{"formula": "Tl interstitial in a-Si3N4", "case": "charge q = +1, average of all cells", "xc": "HSE06 on r²SCAN geometries", "remark": "not checked against measurements; a learned potential made the glass; the guest binds to a flaw of the glass in some cells; a lower path may be missing", "barrier to migrate 10 Å from its lowest site [eV]": 6.15}
{"formula": "K interstitial in a-Si2N2O", "case": "charge q = +1, average of all cells", "xc": "PBEsol on r²SCAN geometries", "remark": "not checked against measurements; a learned potential made the glass; the guest binds to a flaw of the glass in some cells", "barrier to migrate 10 Å from its lowest site [eV]": 4.81}
{"formula": "Mg interstitial in a-MgAl2O4", "case": "charge q = +2, average of all cells", "xc": "r²SCAN+rVV10 on r²SCAN geometries", "remark": "not checked against measurements; a learned potential made the glass", "barrier to migrate 10 Å from its lowest site [eV]": 1.92}
{"formula": "an extra Ru atom in borosilicate glass with four B to 15 Si", "case": "charge 0, mean over cells", "xc": "PBEsol on r²SCAN geometries", "remark": "not checked against measurements; the glass is a bond-switching model", "barrier to migrate 10 Å from its lowest site [eV]": 1.26}
{"formula": "an extra Zn atom in amorphous Al3O3N", "case": "charge +2, mean over cells", "xc": "r²SCAN", "remark": "not checked against measurements; a learned potential made the glass; a lower path may be missing", "barrier to migrate 10 Å from its lowest site [eV]": 2.70}
{"formula": "Mo interstitial in a-HfSiO4", "case": "charge q = +2, average of all cells", "xc": "HSE06 on r²SCAN geometries", "remark": "not checked against measurements; a learned potential made the glass", "barrier to migrate 10 Å from its lowest site [eV]": 2.48}
{"formula": "an extra Ca atom in fluorosilicate glass (SiOF) with 7% F", "case": "charge +2, mean over cells", "xc": "r²SCAN", "remark": "not checked against measurements; the glass is a bond-switching model", "barrier to migrate 10 Å from its lowest site [eV]": 0.96}
{"formula": "an extra Pb atom in amorphous SiO2", "case": "charge +1, mean over cells", "xc": "DD-PBE0 on r²SCAN geometries", "remark": "the same calculation in r2SCAN missed its lab check; a learned potential made the glass", "barrier to migrate 10 Å from its lowest site [eV]": 0.93}
{"formula": "Al interstitial in hydrogenated amorphous silicon nitride (a-SiN:H, 20 at.% H)", "case": "charge q = +1, average of all cells", "xc": "PBEsol on r²SCAN geometries", "remark": "not checked against measurements; the glass is a bond-switching model; may be too low, as a lower state was found; a lower path may be missing; the guest binds to a flaw of the glass in some cells", "barrier to migrate 10 Å from its lowest site [eV]": 3.27}
{"formula": "an extra Zn atom in amorphous SiO2", "case": "charge 0, mean over cells", "xc": "r²SCAN", "remark": "not checked against measurements; a learned potential made the glass", "barrier to migrate 10 Å from its lowest site [eV]": 1.07}
{"formula": "interstitial Rh solute atom in hydrogenated amorphous silicon carbonitride SiCN:H (39% H)", "case": "charge q = 0, average of all cells", "xc": "HSE06 on r²SCAN geometries", "remark": "not checked against measurements; the glass is a bond-switching model", "barrier to migrate 10 Å from its lowest site [eV]": 1.65}
{"formula": "K interstitial in a-Ta2O5", "case": "charge q = +1, average of all cells", "xc": "DD-PBE0 on r²SCAN geometries", "remark": "not checked against measurements; a learned potential made the glass; a lower path may be missing", "barrier to migrate 10 Å from its lowest site [eV]": 2.79}
{"formula": "a-C:H (36% H) containing one added Mo atom", "case": "charge q = 0, average of all cells", "xc": "PBEsol on r²SCAN geometries", "remark": "not checked against measurements; the glass is a bond-switching model; a lower path may be missing; an electronic state is unsure", "barrier to migrate 10 Å from its lowest site [eV]": 4.13}
{"formula": "Cu interstitial in a-Y2O3", "case": "charge q = 0, average of all cells", "xc": "r²SCAN+rVV10 on r²SCAN geometries", "remark": "not checked against measurements; a learned potential made the glass; charge or spin leaves the guest in some cells", "barrier to migrate 10 Å from its lowest site [eV]": 2.68}
{"formula": "Mo interstitial in a-TiO2", "case": "charge q = +3, average of all cells", "xc": "HSE06 on r²SCAN geometries", "remark": "not checked against measurements; a learned potential made the glass; a lower path may be missing; charge or spin leaves the guest in some cells; an electronic state is unsure", "barrier to migrate 10 Å from its lowest site [eV]": 3.30}
{"formula": "In interstitial in hydrogenated amorphous silicon nitride (a-SiN:H, 20 at.% H)", "case": "charge q = +1, average of all cells", "xc": "r²SCAN", "remark": "not checked against measurements; the glass is a bond-switching model; the guest binds to a flaw of the glass in some cells", "barrier to migrate 10 Å from its lowest site [eV]": 2.40}